{"compound": "MgGeP2 (001) with a Nb3Au (100) overlayer", "method": "r²SCAN+rVV10", "shortest distance across [Å]": 2.39, "interface dipole [eV]": -0.0284}
{"compound": "rhombohedral InSe (0001) with a Tb (0001) overlayer, fit 2", "method": "r²SCAN+rVV10", "remark": "this method failed a lab check: work of separation", "work of separation [J/m²]": 2.10}